| crystal | space group | theory | remark | result |
|---|---|---|---|---|
| Ba2YInTe5 | Cmc21 | r²SCAN and r²SCAN+rVV10 | signs depend on the cell's orientation | lattice-mediated part of the Pockels coefficient r13 0.54 pm/V; lattice-mediated part of the Pockels coefficient r51 0.30 pm/V; lattice-mediated part of the Pockels coefficient r23 -0.68 pm/V; lattice-mediated part of the Pockels coefficient r42 -0.75 pm/V; lattice-mediated part of the Pockels coefficient r33 0.16 pm/V |
| ordered Mg0.25Cd0.75S | P-43m, #215 | r²SCAN and r²SCAN+rVV10 | signs depend on the cell's orientation | lattice-mediated part of the Pockels coefficient r41 -0.87 pm/V |